DFT results

HSE06 predicts that SrAl4O7 (Pmn21) has an optical dielectric constant of 2.60, a RI of 1.61, a birefringence of 0.009, a sub-gap reflectivity R of 0.055 and an electronic contribution to the polarizability of 13.3 Å³ per formula unit. Experiment gives SrAl4O7 (C2/c) a refractive index of 1.64 (at 589 nm, greatest principal value).

r2SCAN+U and HSE06 predicts that CaFeGe2O6 (C2/c, monoclinic) has an optical dielectric constant of 3.37, a lattice contribution to the static dielectric constant of 7.13, a RI of 1.84, a birefringence of 0.047, a sub-gap reflectivity R of 0.087 and an electronic contribution to the polarizability of 12.8 Å³ per formula unit.

r²SCAN predicts that Bi3TaO7 (C2221, orthorhombic) (remark: has imaginary modes) has an optical dielectric constant of 6.01, a RI of 2.45, a birefringence of 0.050, a sub-gap reflectivity R of 0.177, an electronic contribution to the polarizability of 24.5 Å³ per formula unit and a max. polar LO freq. of 861 cm-1.

HSE06 predicts that TcH3C2O2Cl2 (P-1) has an optical dielectric constant of 3.45, a RI of 1.86, a birefringence of 0.256, a sub-gap reflectivity R of 0.090 and an electronic contribution to the polarizability of 14.4 Å³ per formula unit.

HSE06 predicts that KBaVO4 (Pnma) has an optical dielectric constant of 3.09, a RI of 1.76, a birefringence of 0.035, a sub-gap reflectivity R of 0.076 and an electronic contribution to the polarizability of 11.7 Å³ per formula unit.

HSE06 predicts that C8H20BNaO4 (P21212, orthorhombic) has an optical dielectric constant of 2.08, a RI of 1.44, a birefringence of 0.036, a sub-gap reflectivity R of 0.033 and an electronic contribution to the polarizability of 19.7 Å³ per formula unit.

r²SCAN predicts that wolframite-type InVO4 has an optical dielectric constant of 6.14, a lattice contribution to the static dielectric constant of 23.6, a RI of 2.48, a birefringence of 0.195, a sub-gap reflectivity R of 0.181 and an electronic contribution to the polarizability of 9.93 Å³ per formula unit.

r²SCAN predicts that BiGeF5 (P1, triclinic) has an optical dielectric constant of 2.93, a lattice contribution to the static dielectric constant of 12.7, a RI of 1.71, a birefringence of 0.040, a sub-gap reflectivity R of 0.069 and an electronic contribution to the polarizability of 10.5 Å³ per formula unit.